F₅LiMn in Pmmn by r²SCAN+U -> formation energy -2.69 eV per atom
CIn₂Y₆ in Fm3̄m by r2SCAN meta-GGA -> formation energy -0.53 eV per atom